DFT results

Crystal  Symmetry  System  Functional  Density of states within about 0.4 eV of the Fermi level [states/eV per atom]
AgGa2Se4  P-42m, tetragonal  copper-for-silver substitution, 1 out of 4  vdW-DF3-opt2  0.438